Computed values

HSE06+D3(BJ) gives triclinic C$_{2}$H$_{7}$N$_{3}$O$_{2}$ [P$\bar{1}$, #2] (at 1 GPa) a calculated band gap of 5.16 eV.